L12 TiNi3 [Pm-3m] by HSE12s → calculated band gap E_g 0.00 eV
Ti2MnIr2NiAl2 [P-4m2] by hybrid DFT (HSE06) → calculated band gap E_g 0.00 eV